Task: estimate the r²SCAN result for tetragonal SrN2 (I4/mmm).
Answer: field gradient Vzz (Sr) -9.88 ×10²¹ V/m², field gradient's asymmetry (Sr) 0.00, quadrupole coupling size (Sr) 72.9 MHz, highest NQR line (Sr) 12.1 MHz, field gradient Vzz (N) -0.06 ×10²¹ V/m² and field gradient's asymmetry (N) 0.00

Task: estimate the r²SCAN result for La2Co (P-1).
Answer: field gradient Vzz (Co) 10.5 ×10²¹ V/m², field gradient's asymmetry (Co) 0.43, quadrupole coupling size (Co) 107 MHz and highest NQR line (Co) 22.5 MHz

Task: estimate the r2SCAN+rVV10 result for C11H9F3RuS (P-1).
Answer: field gradient Vzz (Ru) 11.4 ×10²¹ V/m², field gradient's asymmetry (Ru) 0.17, quadrupole coupling size (Ru) 127 MHz, highest NQR line (Ru) 37.9 MHz, field gradient Vzz (S) -28.8 ×10²¹ V/m² and field gradient's asymmetry (S) 0.64

Task: estimate the r²SCAN result for monoclinic La3CoSn3 (C2/m).
Answer: field gradient Vzz (Co) -2.80 ×10²¹ V/m², field gradient's asymmetry (Co) 0.90, quadrupole coupling size (Co) 28.5 MHz and highest NQR line (Co) 5.56 MHz

Task: estimate the r²SCAN result for orthorhombic Sc4GaBiO (Cmcm).
Answer: field gradient Vzz (Ga) -2.75 ×10²¹ V/m², field gradient's asymmetry (Ga) 0.25, quadrupole coupling size (Ga) 11.4 MHz, highest NQR line (Ga) 5.74 MHz, field gradient Vzz (Bi) 3.82 ×10²¹ V/m² and field gradient's asymmetry (Bi) 0.27

Task: estimate the r²SCAN result for monoclinic SrBeF4 (P21/c).
Answer: field gradient Vzz (Sr) -4.78 ×10²¹ V/m², field gradient's asymmetry (Sr) 0.87, quadrupole coupling size (Sr) 35.3 MHz, highest NQR line (Sr) 5.50 MHz, field gradient Vzz (Be) -0.095 ×10²¹ V/m² and field gradient's asymmetry (Be) 0.28

Q: What does r2SCAN+rVV10 give for RbBaSbSe4 (P21/m)?
A: The field gradient Vzz (Rb) is 1.86 ×10²¹ V/m², the field gradient's asymmetry (Rb) is 0.85, the quadrupole coupling size (Rb) is 6.00 MHz, the highest NQR line (Rb) is 3.34 MHz, the field gradient Vzz (Ba) is -5.42 ×10²¹ V/m² and the field gradient's asymmetry (Ba) is 0.45.

Q: What does r2SCAN+rVV10 give for KPtPaSe3 (Cmcm)?
A: The field gradient Vzz (K) is -0.44 ×10²¹ V/m², the field gradient's asymmetry (K) is 0.14, the quadrupole coupling size (K) is 0.644 MHz and the highest NQR line (K) is 0.323 MHz.

Q: What does r²SCAN give for monoclinic NH4Y(SO4)2·H2O (P21/c)?
A: The field gradient Vzz (N) is -0.94 ×10²¹ V/m², the field gradient's asymmetry (N) is 0.60, the quadrupole coupling size (N) is 0.467 MHz, the highest NQR line (N) is 0.419 MHz, the field gradient Vzz (Y) is -2.48 ×10²¹ V/m² and the field gradient's asymmetry (Y) is 0.68.

Q: What does r2SCAN+rVV10 give for monoclinic Rb5GaCl6 (C2/m)?
A: The field gradient Vzz (Ga) is -0.10 ×10²¹ V/m², the field gradient's asymmetry (Ga) is 0.33, the quadrupole coupling size (Ga) is 0.414 MHz and the highest NQR line (Ga) is 0.211 MHz.

Q: What does r²SCAN give for rhombohedral Pb4GaSb3O13 (R3m)?
A: The field gradient Vzz (Ga) is 0.119 ×10²¹ V/m², the field gradient's asymmetry (Ga) is 0.00, the quadrupole coupling size (Ga) is 0.493 MHz, the highest NQR line (Ga) is 0.247 MHz, the field gradient Vzz (Sb) is -13.1 ×10²¹ V/m² and the field gradient's asymmetry (Sb) is 0.03.

Task: estimate the r²SCAN result for rhombohedral Sr3Pt8In (R3m).
Answer: field gradient Vzz (In) -0.56 ×10²¹ V/m², field gradient's asymmetry (In) 0.00, quadrupole coupling size (In) 10.4 MHz and highest NQR line (In) 1.73 MHz

Q: What does r²SCAN give for orthorhombic LiLa2MnSe5 (Cmc21)?
A: The field gradient Vzz (Li) is -0.037 ×10²¹ V/m², the field gradient's asymmetry (Li) is 0.82, the quadrupole coupling size (Li) is 0.035 MHz, the highest NQR line (Li) is 0.020 MHz, the field gradient Vzz (Mn) is 2.36 ×10²¹ V/m² and the field gradient's asymmetry (Mn) is 0.31.

Task: estimate the r2SCAN+U result for monoclinic FeAu3O6 (C2/m).
Answer: field gradient Vzz (Fe) 3.86 ×10²¹ V/m² and field gradient's asymmetry (Fe) 0.90

Task: estimate the r²SCAN result for tetragonal LiCdPS4 (I-4).
Answer: field gradient Vzz (Li) 0.033 ×10²¹ V/m², field gradient's asymmetry (Li) 0.00, quadrupole coupling size (Li) 0.032 MHz, highest NQR line (Li) 0.016 MHz, field gradient Vzz (Cd) 4.64 ×10²¹ V/m² and field gradient's asymmetry (Cd) 0.00

Task: estimate the r²SCAN result for tetragonal CoBe12 (I4/mmm).
Answer: field gradient Vzz (Co) 0.39 ×10²¹ V/m², field gradient's asymmetry (Co) 0.00, quadrupole coupling size (Co) 3.98 MHz and highest NQR line (Co) 0.853 MHz